First-principles data

amorphous SiO2 with 4.1 OH per nm², tricarbonyl(trimethylenemethane)ruthenium adsorbed on a full inhibitor layer of trimethoxy(propyl)silane (bound by Si(nPr)(OMe)3 + H* → SiC5H13O2* + CH4O; 2.8 per nm²), 1.45 nm² cell by ωB97M-V//r2SCAN+rVV10 (remark: not checked against measurements; one patch of a glass that a learned potential made; the slab has a lower form) → adsorption energy for molecular (undissociated) adsorption, negative if favourable -0.50 eV
amorphous phase of In-Ga-Zn-O with 1:1:4 cation stoichiometry, O atom (bonded to 4 Zn at 1.93 to 1.99 Å), pristine structure from quench run 4 by HSE06 on r2SCAN geometries (remark: such values missed their lab check; a learned potential made the glass) → NQCC C_Q for ¹⁷O -2.56 MHz
NP-LaPtSn, structure optimized with r2SCAN, axes chosen so that c > a > b by r2SCAN + SOC + Boltzmann transport with a constant mean free path (remark: the same calculation in r2SCAN missed its lab check; the mean Hall coefficient's sign depends on the scattering that is assumed; so anisotropic that a polycrystal's value can lie far from the mean) → normal Hall coefficient at 295 K (low field along a, negative for n-type conduction) 5.17 ×10⁻¹⁰ m³/C, ordinary RH at 295 K (H ∥ b, low-field limit, negative if electron-like) -9.33 ×10⁻¹⁰ m³/C, low-field ordinary RH (295 K, H ∥ c) 4.34 ×10⁻¹⁰ m³/C, low-field ordinary Hall constant at 295 K, averaged over field directions (positive if hole-like) 0.061 ×10⁻¹⁰ m³/C
Ruddlesden-Popper Sr2TiO4 with 4 Ba for Sr in 4 formula units, lowest arrangement found, stress-free, space group P4/nmm, the ideal Ruddlesden-Popper cell's axes a ≤ b by GGA-PBEsol (remark: not checked against measurements) → unit-cell edge length a 3.929 Å, b lattice parameter 3.929 Å, unit cell parameter c 12.859 Å, volume per formula unit 99.24 Å^3, average bond angle at anions shared by neighboring octahedra 179.9 degrees
Ir (Fm-3m, No. 225), brittle cleavage parallel to the (310) crystallographic plane, split where the atomic layer spacing is 0.61 Å by r²SCAN → surface broken bond density Db 59.9 per nm², elastic stiffness C′_33 (x′_3 along the plane normal) 665 GPa
Al(MeCp)(CH3)2 adsorbed on Al/Sc-terminated Al3Sc(111) by rev-vdW-DF2 (remark: some starts fell apart, so it may be short-lived) → change in zero-point energy upon adsorption -0.03 eV, net atoms-in-molecules (AIM) charge of the adsorbate -0.60 e, adsorption-induced work function change at a coverage of one adsorbate per 1.16 nm² -0.41 eV, top harmonic vibrational frequency of the adsorbed species 3131 cm^-1
solid Hf(C7H15N2O)4 (C7H15N2O has SMILES CCN(C)C([O-])=NC(C)C), P21/c molecular crystal with 4 formula units in the primitive unit cell by PBE0-D4//rev-vdW-DF2 (remark: the same calculation in rev-vdW-DF2 missed its lab check on differences between like compounds) → static sublimation energy without vibrational contributions 150.5 kJ/mol, sublimation enthalpy at 298 K from the static energy with a −2RT correction 145.5 kJ/mol, D4 dispersion contribution to the static sublimation energy 166.8 kJ/mol
Hg–Bi pair (neutral atoms, isolated), head-on approach along the lowest potential curve found, at the stated c.m. energy by scalar-relativistic PBE0 (remark: not checked against measurements) → r_min at 300 eV 1.081 Å, r_min at 1000 eV 0.819 Å, r_min at 3000 eV 0.611 Å
the aqueous half-reaction [Sn(OH)3(H2O)3]⁺ + 2 e⁻ ⇌ [Sn(OH)3]⁻ + 3 H2O by r2SCAN-D4/SMD//B3LYP-D4 with no outer waters and a literature proton hydration energy (remark: the same calculation in ωB97M-V/SMD missed its lab check; the method's mean absolute error on like measurements is 0.26 V) → E°_red (vs. SHE) -0.03 V
amorphous In-Ga-O with In:Ga = 1:1, O atom (bonded to 3 In and 1 Ga; 3.45 Å from the defect) at an O vacancy holding one H (charge -1; as H on metal; the missing O was bonded to 3 In; nearest metals In at 1.7 Å, In at 1.9 Å, In at 2.4 Å, Ga at 3.4 Å and In at 3.4 Å) by LAK on r2SCAN geometries (remark: such values missed their lab check; a learned potential made the glass; metals trap two of the electrons, and in HSE06 such forms are almost never as stable as charge +1) → NQCC C_Q for ¹⁷O 2.96 MHz
clean Co(0001), C atom (in C6H15NSi; bonded to H, N and 2 C; one of 2 alike) of reacted SiH3(NiPr2) (split into C6H15NSi (on Co) and 2 × H (on Co)), θ = 1.19 nm⁻² by r2SCAN+rVV10 (remark: other products may be lower) → r(C-H) 1.10 Å, r(C-N) 1.48 Å, carbon–carbon bond length 1.52 Å, vertical position with respect to the top non-H surface atom prior to adsorption 3.8 Å
aqueous cleavage of the Zn-O bond of Zn(OH)(H2O)2-OIn(OH)2(H2O) (a cluster model of an oxide of In, Ga, Zn or Sn, such as IGZO or ITO) by H2O2 (keeping its O-O bond), extra explicit waters: 3, etchant: 1 M, path: new group binds to the metal first by LC-ωPBE-D3(BJ)/SMD//B3LYP-D4 (remark: this method missed its lab check; includes the metal's uptake of water; the metal may hold too few waters; forms with a further bridge, which can be much lower, were left out) → G_rel of the reactant complex (RC) at 25 °C, with the infinitely separated reactants set to zero -5.0 kJ/mol, Gibbs free energy of the first transition state (Zn-O bond formation and 2 H transfers) relative to the separated reactants at 25 °C 24.7 kJ/mol, relative free energy of the pre-cleavage intermediate carrying a new non-aqua ligand on the metal (25 °C, sum of isolated reactants set to zero) -0.5 kJ/mol, ΔG of TS2 vs. separated reactants (Zn–O cleavage, 25 °C) 31.8 kJ/mol, relative Gibbs energy of the post-reaction complex (25 °C, separated reactants as zero) 18.3 kJ/mol
an isolated pair of neutral Li and Mo atoms, lowest electronic state found, spin-unrestricted by scalar-relativistic r2SCAN → net number of unpaired electrons at 0.1 Å 3, net number of unpaired electrons at 0.125 Å 3, net number of unpaired electrons at 0.15 Å 3, net number of unpaired electrons at 0.2 Å 3, net number of unpaired electrons at 0.25 Å 3, net number of unpaired electrons at 0.3 Å 3
amorphous InGaZnO4 (cooled at 3 K/ps), In atom (bonded to 6 O at 2.06 to 2.33 Å), defect-free, quenched sample 4 by HSE06 on r2SCAN geometries (remark: such values missed their lab check, which had only other elements; a learned potential made the glass; the sign means little, as η is near 1) → quadrupole coupling constant C_Q of ¹¹⁵In -238 MHz
the gas-phase dissociative electron attachment e⁻ + Me2C=CH2 → CH3C(CH)CH3⁻ + H, parent molecule: isobutene by CCSD(T)//ωB97X-D3(BJ) (remark: not checked against measurements) → minimum energy thermochemically required for the reaction at 0 K 4.02 eV
IrF6* ⟶ IrF5* + F* at the Si-terminated (011) facet of IrSi (lattice constants b < a < c) by RPBE//rev-vdW-DF2 (remark: this method puts whole depositions too far uphill) → ΔE_rxn (species adsorbed separately) -2.27 eV
Ru–Cs pair (neutral atoms, isolated), head-on approach along the lowest potential curve found, at the stated c.m. energy by scalar-relativistic r2SCAN (remark: not checked against measurements) → r_min at 1 eV 2.014 Å, r_min at 3 eV 1.897 Å, r_min at 10 eV 1.712 Å, r_min at 30 eV 1.495 Å, r_min at 100 eV 1.226 Å, r_min at 300 eV 0.978 Å
monoclinic HfO2 (P21/c, No. 14), Vac_O–Y_Hf, charge 0, spin 1/2, on the O site with 3 Hf at a mean 2.08 Å, about C1 symmetry, nucleus: Y with 6 O at 2.14 to 2.29 Å, part of the defect, 4.03 Å from the atom with the most spin by PBEsol on HSE06 geometries → spin density integrated over the atom's Voronoi cell 0.160 electrons
C_O in an amorphous-Al2O3 stack between W(110) electrodes carrying 6.2×10¹⁴ additional O per cm², distance to the outermost electrode plane 1.2 Å, interface 1, neighbours: 1 Al, 3 W, sheet density 8.8×10¹³ cm⁻² by r²SCAN (remark: one site in one model; only its sign was checked against measurements) → change in n-type Schottky barrier height, ΔSBH_n (positive with rising EWF) 0.21 eV
CH3NC(CH3)O* → CH3C(O)NCH2* + H* on Ru(10-15) by rev-vdW-DF2 → length of the breaking C-H bond in the transition state 1.55 Å, modulus of the imaginary harmonic frequency of the transition structure on a rigid slab 986 cm^-1, net charge on the adsorbate at the saddle point (Bader partitioning) -0.56 e, ZPVE correction to the forward barrier height -0.18 eV
gaseous c-C4H3F5, name: 1,1,2,2,3-pentafluorocyclobutane by r2SCAN-D4//ωB97X-D3(BJ) (remark: this method's mean absolute error is over its lab check's limit) → ionization energy without geometry relaxation 11.09 eV
wurtzite GaN (P63mc, No. 186), Co_i, lowest-energy configuration for each charge state by DD-r2SCAN (remark: not checked against measurements) → (+2/+1) defect level above the top of the valence band 1.31 eV, pressure coefficient of the (+2/+1) transition level relative to the valence band maximum -10 meV/GPa, pressure coefficient of the depth of the (+2/+1) charge transition level below the conduction band edge 47 meV/GPa
cubic BP, Ru_B, charge state +1, free-carrier scattering neglected, defect concentration 1 × 10²⁰ cm⁻³ by HSE06 (partly with r2SCAN force constants) + T-matrix and Boltzmann transport (remark: the same calculation in r2SCAN missed its lab check on dopants that give free carriers; from a small supercell, whose images affect the defect strongly) → LTC at 300 K with the defect modelled solely by its mass difference ΔM 159 W m-1 K-1, κL (300 K, defect IFC perturbation only) 298 W m-1 K-1
OH-terminated amorphous Al2O3 (7.2 OH nm⁻²), reaction MoOF4 → MoOF3* + F* at a full inhibitor layer of bis(dimethylamino)dimethylsilane (bound by SiMe2(NMe2)2 + H* → SiC4H12N* + C2H7N; 1.8 per nm²), 1.11 nm² slab cell, gas phase at 10 Pa by transition-state theory on rev-vdW-DF2//r2SCAN+rVV10 (remark: not checked against measurements; from a constrained structure, not a true saddle; one patch of a glass that a learned potential made; the product can fall back, so it assumes a further step that takes 1 s; the slab has a lower form; the top may be a constrained point on the way into the layer; with estimated vibrations) → log10(net TOF / s⁻¹) at 250 °C, without competing reactions -4.0, log10(net TOF / s⁻¹) at 400 °C, without competing reactions -6.3, log10(net TOF / s⁻¹) at 550 °C, without competing reactions -7.7
an isolated pair of neutral Ar and Te atoms, lowest electronic state found, relative to the separate atoms by scalar-relativistic LDA (remark: not checked against measurements) → two-body interaction energy at 0.25 Å separation 9690.4 eV, two-body interaction energy at 0.3 Å separation 6428.2 eV, two-body interaction energy at 0.35 Å separation 4337.8 eV, two-body interaction energy at 0.4 Å separation 3046.1 eV, two-body interaction energy at 0.45 Å separation 2214.9 eV, two-body interaction energy at 0.5 Å separation 1661.4 eV
dissociation of Ru(CH3C(O)CC(CH3)O)* into Ru* and CH3C(O)CC(CH3)O* on Al-terminated RuAl(100) by harmonic transition-state theory on rev-vdW-DF2 (remark: this method missed its lab check on barriers) → log10 of the rate constant of the forward reaction in s⁻¹ at 200 °C 4.9, log10 of the rate constant of the forward reaction in s⁻¹ at 300 °C 6.3, log10 of the rate constant of the forward reaction in s⁻¹ at 400 °C 7.3, log10 of the site-normalized backward rate constant in s⁻¹ at unit coverages, 300 °C 3.4
In2O3 in the amorphous phase, In atom (bonded to 6 O; 3.58 Å from the defect) at interstitial H (charge -1; as H on metal; nearest metals In at 1.9 Å, In at 2.0 Å, In at 2.8 Å, In at 2.8 Å and In at 3.3 Å) by r²SCAN (remark: not checked against measurements; a learned potential made the glass; usually not the lowest form at this charge; without the cell's charged background, about 0.2 eV higher per unit of positive charge; with the core hole its sign may differ) → initial-state In 1s core-level binding energy shift relative to the In average in the defect-free film -0.18 eV, initial-state contribution to the In 1s binding energy shift, referenced to the same atom with no defect present 0.00 eV
a free-standing (101) film of 8 cation layers cut from tetragonal (P42/nmc) Hf0.5Zr0.5O2, indexed on a 3.6 × 3.6 × 5.2 Å cell, Hf and Zr in alternate planes, in-plane lattice relaxed, with areas as cut, bare by r2SCAN+rVV10 (remark: this method missed its lab check) → expansion (+) or contraction (−) of the 1–2 cation layer spacing relative to bulk (numbering starts at the face with the higher vacuum level) 1.0 %, expansion (+) or contraction (−) of the 2–3 cation layer spacing relative to bulk (numbering starts at the face with the higher vacuum level) 3.2 %, expansion (+) or contraction (−) of the 3–4 cation layer spacing relative to bulk (numbering starts at the face with the higher vacuum level) 3.9 %, expansion (+) or contraction (−) of the 4–5 cation layer spacing relative to bulk (numbering starts at the face with the higher vacuum level) 4.1 %, expansion (+) or contraction (−) of the 5–6 cation layer spacing relative to bulk (numbering starts at the face with the higher vacuum level) 3.9 %, expansion (+) or contraction (−) of the 6–7 cation layer spacing relative to bulk (numbering starts at the face with the higher vacuum level) 3.3 %
a regular Al-O bond near the interface of Al2O3 on cation-terminated In0.5Ga0.5As(001), 1.3 Å into the amorphous Al2O3 from interface 1, the upper cation-terminated (001) face of In0.5Ga0.5As against Al2O3, total charge 0, reaction: Al-O + H2O → Al-OH + H-O by r²SCAN (remark: one path at one site in one model; the bonds that change differ from those named; an end point may not be fully relaxed; may include a change elsewhere in the stack; the path dips below its start; only H's modes are counted; not checked against measurements) → ΔZPE of the forward barrier for H -0.144 eV, zero-point energy of the transition state minus that of the reactant state, with deuterium -0.102 eV, zero-point contribution to the barrier of the back reaction with hydrogen -0.127 eV, zero-point correction to the reverse barrier with deuterium -0.090 eV, ZPE correction to ΔE_rxn with ordinary hydrogen (protium) -0.017 eV, reaction ZPE change, products minus reactants, with D -0.012 eV
P21/c-phase Hf0.5Zr0.5O2 with 6.25% of cation sites Al, 3.12% of cation sites Ce and 1.56% of O sites vacant to compensate charge, fully relaxed, single Zr15Hf14Al2CeO63 SQS by GGA-PBEsol → εr^S (static, mean) 20.2, lowest principal static dielectric constant at constant strain 17.2, intermediate principal low-frequency dielectric constant at constant strain, ionic plus electronic 21.5, maximum principal value of the clamped static dielectric tensor (constant strain) 22.0
Pt (Fm-3m), in shear on (001) along [110], other stresses relaxed by GGA-PBEsol (remark: sensitive to the electronic smearing) → shear force per unit deformed area at 1.4% shear strain 0.99 GPa, shear force per unit deformed area at 3.5% shear strain 2.42 GPa
amorphous phase of In-Ga-Zn-O with 2:2:1 cation stoichiometry, O atom (bonded to 3 In and 1 Zn; 3.86 Å from the defect) at interstitial H (charge +1; as a hydroxyl; nearest metals Ga at 2.5 Å, Zn at 2.6 Å, In at 2.8 Å, In at 2.8 Å and In at 3.0 Å) by HSE06 on r2SCAN geometries (remark: such values missed their lab check; a learned potential made the glass) → NQCC C_Q for ¹⁷O -2.77 MHz